Calculated properties

Formula & Symmetry & Case & Functional & Result \\
\hline
LaTlS2 & P2/m & P2/m order with 67% unlike pairs & MACE-MPA-0 (machine-learned potential) & V/N 27 Å³/atom \\
CrPt & P4/mmm & - & PET-OMat-S (machine-learned potential) & enthalpy of formation -0.2 eV per atom \\
Au3PS4 & No. 215 & - & PET-OMAD-S (machine-learned potential) & Voigt–Reuss–Hill shear modulus 12.23 GPa; Hill-averaged Young's modulus 34.93 GPa; c11 92.13 GPa; c12 75.70 GPa; c44 15.97 GPa; ν_H 0.428 \\
InCuAl2O4 & No. 187 & at the lattice parameters of InCuGa2O4 & r²SCAN & average nearest-neighbor distance ⟨d_NN⟩ 1.987 Å; average nearest-neighbor distance at the 6-coordinate Al site 1.970 Å \\
Cu3In2Bi & No. 38 & - & PBEsol & density of electronic states g(E) within roughly 0.2 eV on either side of the Fermi level 0.339 states/eV per atom \\
Ge3Si & Imm2 & - & PBEsol & V/N 22 Å³/atom \\
ZrMo2C2 & No. 71 & - & PBEsol & enthalpy of formation -0.4 eV per atom \\
PdCu4 & P42/m & -1.2% biaxial strain in the (001) plane & v2-sregTM & density of electronic states g(E) within roughly 0.4 eV on either side of the Fermi level 0.328 states/eV per atom \\